compound	symmetry	system	theory	remark	result
monoclinic Ti₂VO₂(PO₄)₂	P2₁/c	-	r2SCAN+U and HSE06	-	ε_inf 4.16; lattice contribution to the permittivity ε_latt 7.87; refractive index 2.04; birefringence magnitude 0.196; sub-gap reflectivity R 0.117; electronic polarizability volume 21.5 Å³ per formula unit
orthorhombic CdSnSbP	I2₁2₁2₁	-	HSE06 with spin–orbit coupling	-	intrinsic thermopower at 300 K -344 μV/K; intrinsic thermopower at 600 K -188 μV/K; intrinsic thermopower at 900 K -132 μV/K
triclinic ZnIn₂TeS₃	P1	-	r2SCAN+rVV10 and r2SCAN	signs depend on the cell's orientation	piezoelectric charge coefficient d21 -0.8 pC/N; piezoelectric charge coefficient d22 -1.1 pC/N; piezoelectric charge coefficient d23 1.4 pC/N; piezoelectric charge coefficient d24 4.5 pC/N; piezoelectric charge coefficient d25 7.6 pC/N; piezoelectric charge coefficient d26 -1.2 pC/N
LaFe2SnO6	P1	at 300 K	r2SCAN+U	-	lattice contribution to the thermal conductivity parallel to a 4.8 W/mK; κ_lat (b axis) 4.5 W/mK; c-axis lattice thermal conductivity 4.1 W/mK
orthorhombic LaOS	Cmce	evaluated at temperature T = 600 K	r²SCAN	-	κ_lat 3.0 W/mK; isotopically pure κph 3.0 W/mK; lattice contribution to the thermal conductivity with 100 nm grains 2.3 W/mK; lattice thermal diffusivity (D_lat) 1.5 mm²/s; constant-volume heat capacity 2.05 MJ/(m³ K); heat-capacity-weighted anharmonic linewidth-to-frequency ratio in percent 4.7
Sb2O3	Pccn	holes	HSE06 with spin–orbit coupling	-	maximum PF/τ at 300 K with a Seebeck coefficient of at least 100 μV/K in magnitude 3.9 ×10¹⁰ W/(m K² s); maximum PF/τ at 600 K with a Seebeck coefficient of at least 100 μV/K in magnitude 14 ×10¹⁰ W/(m K² s)
MgIn2P2	P63/mmc	-	r²SCAN	-	average phonon frequency 172 cm⁻¹; Debye temp. (from avg. phonon frequency) 331 K; maximum phonon gap 0 cm⁻¹; E_ZPE 32.0 meV per atom; specific heat cv at 298 K 0.369 J/(g K)
orthorhombic dilead oxycarbonate	P2₁2₁2₁	-	r²SCAN	-	largest thickness-shear coupling k² 0.3 %; maximum e31,f of a clamped film 0.14 C m⁻²; largest energy harvesting figure of merit e31,f²/ε 0.1 GPa
tetragonal strontium disulfide	I4/mcm	evaluated at temperature T = 300 K	r²SCAN	-	lattice contribution to the thermal conductivity parallel to a 4.8 W/mK; κ_lat (b axis) 4.8 W/mK; c-axis lattice thermal conductivity 4.3 W/mK
trigonal CdZn₄Te₅	P3m1	evaluated at temperature T = 300 K	r2SCAN+rVV10	-	κ_lat 5.8 W/mK; isotopically pure κph 6.0 W/mK; lattice contribution to the thermal conductivity with 100 nm grains 3.1 W/mK; lattice thermal diffusivity (D_lat) 4.3 mm²/s; constant-volume heat capacity 1.36 MJ/(m³ K); heat-capacity-weighted anharmonic linewidth-to-frequency ratio in percent 1.4
monoclinic AgNiCo₃O₈	C2/m	-	r2SCAN+U	-	calculated band gap Eg 0.1 eV
triclinic Pt₂VS₆	P1̄	evaluated at temperature T = 300 K	r2SCAN+rVV10	-	median group velocity of heat-carrying phonons along the direction of highest thermal conductivity 2.1 km s⁻¹; median lifetime of phonons carrying heat along the best-conducting direction 9.9 ps